First-principles data

| compound | space group | theory | valence-band separation E_v1 − E_v2 [eV] |
|---|---|---|---|
| C26H28CdN4O8 | P-1 | r2SCAN+rVV10 | 0.17 |
| C11H10BF2IN2 | P-1 | r2SCAN+rVV10 | 0.01 |
| Na2Ho2B2TeO10 | P2_1/c | r²SCAN | 0.00 |
| LiCa2C3H | P4/mbm | r²SCAN | 1.90 |
| CdSO3 | R-3 | r²SCAN | 0.00 |
| RbAgHCl3 | C2/m | r2SCAN+rVV10 | 0.18 |
| FrH2AsO4 | Fdd2 | r²SCAN | 0.00 |
| FrIn5S8 | C2/m | r²SCAN | 0.03 |
| Mg3CdBr8 | R-3m | r2SCAN+rVV10 | 0.00 |
| Sr2ErBiO6 | P2_1/c | r²SCAN | 0.00 |
| C4H3O2N2I | P2_1 | r2SCAN+rVV10 | 0.00 |
| Pr3Au3Bi4 | I-43d | r2SCAN+rVV10 | 0.00 |
| LiUNbO6 | P2_1/c | r²SCAN | 0.00 |
| Ba4AsPI2 | P2/m | r2SCAN+rVV10 | 0.00 |
| NaBe2GaCl6 | C2/c | r²SCAN | 0.00 |
| Ba6N3HCl2 | P-3m1 | r2SCAN+rVV10 | 0.00 |
| Na5AgO4 | C2/m | r²SCAN | 0.00 |
| C2H8N2S2Zn2 | Pbca | r2SCAN+rVV10 | 0.00 |
| CuIn3P2S2 | P-4m2 | r²SCAN | 0.00 |
| Cd4ZnSe5 | R3m | r2SCAN+rVV10 | 0.00 |
| IrV3O9 | C2/c | r2SCAN+U | 0.07 |
| TlZnRhF6 | Imma | r²SCAN | 0.06 |
| Y2Zr2O7 | Fd-3m | r²SCAN | 0.00 |
| Na2MgAlF7 weberite | - | r²SCAN | 0.00 |
| C4H10N10O8P2Zn3 | C2/c | r2SCAN+rVV10 | 0.00 |
| Cd3O2 | Cc | r²SCAN | 0.82 |
| KSrScCl6 | P-31c | r2SCAN+rVV10 | 0.00 |
| Ge2SeI2 | R-3m | r2SCAN+rVV10 | 1.26 |
| C6H4Cl8N2P4 | P21/c | r2SCAN+rVV10 | 0.10 |
| CsLaIn2Br6 | R3 | r2SCAN+rVV10 | 0.47 |
| RbAuGa2Br8 | P-3 | r2SCAN+rVV10 | 0.00 |
| SrCu2S2 | Fddd | r²SCAN | 0.17 |